GGA-PBEsol predicts that Zr₂N₂O (I4/mmm, No. 139) (+3% biaxial strain in the (100) plane) (remark: without LO-TO splitting) has a maximum zone-center phonon frequency (no LO-TO splitting) of 695 1/cm.
GGA-PBEsol gives Lu2Pt5Si2 (P4/mmm) (remark: without LO-TO splitting) a maximum zone-center phonon frequency (no LO-TO splitting) of 501 1/cm.